DFT results

Compound & Space group & Functional & Result \\
\hline
TlBiF4 & P21/m & r2SCAN meta-GGA & nearest-neighbour bond length d(Bi–F) 2.27 Å; nearest-neighbour bond length d(Tl–F) 2.58 Å \\
La2AgZn6 & Fm-3m & r2SCAN meta-GGA & nearest-neighbour bond length d(Ag–Zn) 2.63 Å; nearest-neighbour bond length d(La–Zn) 3.22 Å \\
Ti5Sn2Sb & Pbam & r2SCAN meta-GGA & nearest-neighbour bond length d(Ti–Sb) 2.72 Å; shortest Ti–Ti distance 2.72 Å; nearest-neighbour bond length d(Ti–Sn) 2.78 Å \\
NaOsO3 & R3 & r2SCAN meta-GGA & nearest-neighbour bond length d(Os–O) 1.75 Å; nearest-neighbour bond length d(Na–O) 2.37 Å \\
K3Na2AlF9 & P-3m1 & r2SCAN meta-GGA & nearest-neighbour bond length d(Al–F) 1.81 Å; nearest-neighbour bond length d(Na–F) 2.18 Å; nearest-neighbour bond length d(K–F) 2.86 Å \\
NaTlHfCl6 & P-31c & r2SCAN+rVV10 & nearest-neighbour bond length d(Hf–Cl) 2.46 Å; nearest-neighbour bond length d(Na–Cl) 2.76 Å; nearest-neighbour bond length d(Tl–Cl) 3.14 Å \\
CaSc2Mg & P4mm & r2SCAN meta-GGA & nearest-neighbour bond length d(Sc–Mg) 3.17 Å; shortest Sc–Sc distance 3.20 Å; nearest-neighbour bond length d(Ca–Mg) 3.46 Å \\
Sr2Ag3AuAl4 & P-4m2 & r2SCAN meta-GGA & nearest-neighbour bond length d(Ag–Al) 2.60 Å; nearest-neighbour bond length d(Au–Al) 2.60 Å; nearest-neighbour bond length d(Sr–Ag) 3.42 Å \\
Hf5Co4In & P4/mmm & r2SCAN meta-GGA & nearest-neighbour bond length d(Hf–Co) 2.73 Å; nearest-neighbour bond length d(Hf–In) 3.15 Å \\
K2FeNp3O12 & P-1 & r2SCAN+U & nearest-neighbour bond length d(Np–O) 1.91 Å; nearest-neighbour bond length d(Fe–O) 1.97 Å; nearest-neighbour bond length d(K–O) 2.77 Å \\
Cu2GeF6 & P4_2/mnm & r2SCAN meta-GGA & nearest-neighbour bond length d(Ge–F) 1.80 Å; nearest-neighbour bond length d(Cu–F) 2.17 Å \\
K4PaU3O12 & Im-3m & r2SCAN+U & nearest-neighbour bond length d(U–O) 2.15 Å; nearest-neighbour bond length d(Pa–O) 2.17 Å; nearest-neighbour bond length d(K–O) 3.05 Å \\
C4H7NO4 & P2_1 & r2SCAN+rVV10 & nearest-neighbour bond length d(H–N) 1.04 Å; nearest-neighbour bond length d(H–O) 1.04 Å; nearest-neighbour bond length d(C–H) 1.09 Å; nearest-neighbour bond length d(C–O) 1.23 Å \\
ordered Zr2.5Ti2.5Sn3 & Amm2 & r2SCAN meta-GGA & shortest Ti–Ti distance 2.78 Å; nearest-neighbour bond length d(Ti–Sn) 2.81 Å; nearest-neighbour bond length d(Zr–Sn) 2.88 Å \\
C9H9CrNO7 & Cc & r2SCAN+rVV10 & nearest-neighbour bond length d(N–H) 1.01 Å; nearest-neighbour bond length d(H–C) 1.09 Å; nearest-neighbour bond length d(C–O) 1.14 Å; nearest-neighbour bond length d(Cr–C) 1.83 Å \\
FeSn3Se & Pm-3m & r2SCAN meta-GGA & nearest-neighbour bond length d(Fe–Sn) 2.44 Å; nearest-neighbour bond length d(Sn–Se) 3.45 Å \\
K2Re3Se6 & C2/c & r2SCAN meta-GGA & shortest Se–Se distance 2.43 Å; nearest-neighbour bond length d(Re–Se) 2.51 Å; nearest-neighbour bond length d(K–Se) 3.19 Å \\
Na2Bi5AuO11 & P4/mbm & r2SCAN meta-GGA & nearest-neighbour bond length d(Bi–O) 1.94 Å; nearest-neighbour bond length d(Au–O) 2.01 Å; nearest-neighbour bond length d(Na–O) 2.43 Å \\
Nd2Zn3Ge6 & Cmcm & r2SCAN meta-GGA & shortest Ge–Ge distance 2.47 Å; nearest-neighbour bond length d(Zn–Ge) 2.51 Å; nearest-neighbour bond length d(Nd–Ge) 3.11 Å \\
La3Pd4 & Cmcm & r2SCAN meta-GGA & shortest Pd–Pd distance 2.86 Å; nearest-neighbour bond length d(La–Pd) 2.96 Å \\
KPaBr5 & C2/c & r2SCAN+rVV10 & nearest-neighbour bond length d(Pa–Br) 2.74 Å; nearest-neighbour bond length d(K–Br) 3.27 Å \\
CaRu2Al10 & Cmcm & r2SCAN meta-GGA & nearest-neighbour bond length d(Ru–Al) 2.56 Å; shortest Al–Al distance 2.60 Å; nearest-neighbour bond length d(Ca–Al) 3.16 Å \\
C19H11Cl2F3N4O & Cc & r2SCAN+rVV10 & nearest-neighbour bond length d(H–N) 1.02 Å; nearest-neighbour bond length d(C–H) 1.07 Å; nearest-neighbour bond length d(C–N) 1.16 Å; nearest-neighbour bond length d(C–O) 1.22 Å; nearest-neighbour bond length d(C–F) 1.34 Å; shortest N–N distance 1.35 Å \\
C2H10GaN & C2/c & r2SCAN+rVV10 & nearest-neighbour bond length d(N–H) 1.02 Å; nearest-neighbour bond length d(H–C) 1.09 Å; nearest-neighbour bond length d(H–Ga) 1.56 Å \\
La2MgNi4Ga3 & P-4m2 & r2SCAN meta-GGA & nearest-neighbour bond length d(Ni–Ga) 2.39 Å; nearest-neighbour bond length d(Mg–Ni) 2.55 Å; nearest-neighbour bond length d(La–Ni) 3.19 Å \\
Fe(C3H6O)2(SCN)2 & P-1 & r2SCAN+rVV10 & nearest-neighbour bond length d(H–C) 1.09 Å; nearest-neighbour bond length d(N–C) 1.17 Å; nearest-neighbour bond length d(C–O) 1.23 Å; nearest-neighbour bond length d(C–S) 1.63 Å; nearest-neighbour bond length d(N–Fe) 2.04 Å \\
LiTl3U2Se6 & C2/m & r2SCAN+rVV10 & nearest-neighbour bond length d(U–Se) 2.82 Å; nearest-neighbour bond length d(Li–Se) 2.87 Å; nearest-neighbour bond length d(Tl–Se) 3.25 Å \\
RbNb2PS10 & Pc & r2SCAN meta-GGA & nearest-neighbour bond length d(P–S) 1.97 Å; shortest S–S distance 2.02 Å; nearest-neighbour bond length d(Nb–S) 2.47 Å; nearest-neighbour bond length d(Rb–S) 3.45 Å \\
Ba2MgUS6 & P2_1/c & r2SCAN+rVV10 & nearest-neighbour bond length d(U–S) 2.53 Å; nearest-neighbour bond length d(Mg–S) 2.56 Å; nearest-neighbour bond length d(Ba–S) 3.17 Å \\
Ta3Mn7FeAl & P3m1 & r2SCAN meta-GGA & shortest Mn–Mn distance 2.36 Å; nearest-neighbour bond length d(Mn–Fe) 2.42 Å; nearest-neighbour bond length d(Mn–Al) 2.77 Å; nearest-neighbour bond length d(Ta–Mn) 2.80 Å \\
Cs3KBr4 & Cmmm & r2SCAN+rVV10 & nearest-neighbour bond length d(K–Br) 3.39 Å; nearest-neighbour bond length d(Cs–Br) 3.54 Å \\
TbYCr2O8 & F222 & r2SCAN+U & nearest-neighbour bond length d(Cr–O) 1.69 Å; nearest-neighbour bond length d(Tb–O) 2.31 Å; nearest-neighbour bond length d(Y–O) 2.31 Å \\